Computed values

monazite-type LaCrO4; r2SCAN+U; energy released on reaction with ice: 0.45 eV per molecule